Simulation summary

| Compound | Symmetry | Theory | Volume per atom [Å^3/atom] |
|---|---|---|---|
| PdMnF₆ | P3̄1c, No. 163 | r2SCAN+U | 12.4 |